DFT results

Calculations on the complex formed by lithium on the gallium site and calcium on the gallium site in monoclinic gallium(III) oxide (charge -2, spin 1/2, on the Ga site with 4 O at a mean 1.84 Å and the Ga site with 6 O at a mean 2.00 Å, about C1 symmetry, nucleus: Li with 4 O at 1.84 to 1.95 Å, part of the defect, 1.95 Å from the atom with the most spin) with HSE06 hybrid DFT yield a ⁷Li A-tensor eigenvalue with the smallest absolute value of 4.73 MHz, an A(⁷Li) principal value (middle in magnitude) of -5.01 MHz and a ⁷Li principal hyperfine coupling constant of largest magnitude of -5.68 MHz.